Simulation summary

According to hybrid DFT (HSE06), a lutetium-on-yttrium substitution (LuY) (next to 2 As and 4 Se) in AsSe3Y4 [Pm-3m, no. 221] (1 out of 16) has a D(E) averaged from about 0.4 eV below to about 0.4 eV above E_F of 0.394 states/eV per atom. At the DFT (LDA) level, a manganese-on-vanadium substitution (Mn_V) in VW2 [I4/mmm, no. 139] (1 out of 9) shows a D(E) averaged from about 0.4 eV below to about 0.4 eV above E_F of 0.491 states/eV per atom. At the MS2 level, MoN [P63/mmc] shows a D(E) averaged from about 0.4 eV below to about 0.4 eV above E_F of 0.391 states/eV per atom. At the DFT (PBEsol) level, a neutral vacancy on the ruthenium sublattice (VRu) (next to 6 Ru and 8 Ta) in Ru3Ta2 [I4/mmm, no. 139] (25-atom host supercell) shows a D(E) averaged from about 0.4 eV below to about 0.4 eV above E_F of 0.660 states/eV per atom. According to hybrid DFT (HSE06), neutral antisite palladium on the rhodium sublattice (PdRh) in Al4LaPd2Rh [R-3m, no. 166] (32-atom host supercell) has a D(E) averaged from about 0.4 eV below to about 0.4 eV above E_F of 0.388 states/eV per atom. According to DFT (r2SCAN), AgCr2S4 [I4_1/amd, no. 141] has a D(E) averaged from about 0.4 eV below to about 0.4 eV above E_F of 0.382 states/eV per atom, a spin polarization ratio near the Fermi energy of 61.42 % and a largest local magnetic moment (spin contribution) of 2.844 μB. According to optB88-vdW, Ir3Mn4PtSn4 [P-43m, no. 215] (remark: not the ground state) has a D(E) averaged from about 0.4 eV below to about 0.4 eV above E_F of 0.830 states/eV per atom, a spin polarization ratio near the Fermi energy of -30.77 % and a largest local magnetic moment (spin contribution) of 3.532 μB. According to DFT (PBEsol), Ag2Pd5Zr [I4/mmm, no. 139] has a D(E) averaged from about 0.4 eV below to about 0.4 eV above E_F of 0.368 states/eV per atom.